Calculated properties

Q: What does r2SCAN with HSE06 band edges give for AlN(0001) with a PdZn overlayer (remark: this method failed its lab check)?
A: The electron barrier height is 2.80 eV and the hole barrier height is 2.81 eV.

Task: estimate the r2SCAN+rVV10 with HSE06 band edges result for monoclinic MgWO4(010) contacted by rock-salt LaBi(100) (remark: this method failed a lab check: a barrier's change between two metals on one substrate).
Answer: electron barrier height 0.29 eV and hole barrier height 4.53 eV